With rev-vdW-DF2, we obtain for HfSSe (P3m1, No. 156) a second-order elastic constant C33 of 39.28 GPa and a second-order elastic constant C44 of 11.59 GPa.
Calculations on MnZnO2 (P3m1, No. 156) (uniaxial strain ε = +0.8% along [1-100]) with DFT-PBEsol (remark: not the ground state) yield an average Poisson strain of -0.317 %.
With PET-OMAD-S (machine-learned potential), we obtain for Cs2CuAlBr6 (P4/mmm) an atomic volume of 28.8 Å^3/atom.
With r²SCAN+rVV10, we obtain for HfPtSe4 (C2/m, No. 12) a mean Hf-site bond distance (CN = 6) of 2.660 Å.
Calculations on VMoS2Se2 (P3m1, No. 156) (biaxially strained by +0.75% in the (0001) plane) with PBE+D3(BJ) yield a unit-cell edge length a of 3.238 Å, a unit cell dimension c of 12.09 Å, a density of 5.579 g/cc, an average nearest-neighbour interatomic distance of 2.421 Å, a minimum first-shell coordination distance d_min of V of 2.345 Å and a maximum distance from V to its first-shell neighbors of 2.493 Å.
With GLLB-SC, we obtain for Ca2TiSnO6 (P4/mmm) (at 6 GPa) an electron band mass of 0.82 m0.
Calculations on HgMnSSe (Cm, No. 8) with PET-OMat-S (machine-learned potential) (remark: doubtful) yield an atomic volume of 26.4 Å^3/atom.
With PET-OMAD-S (machine-learned potential), we obtain for FeSi-type RuSi (P2_13, No. 198) an atomic volume of 12.9 Å^3/atom.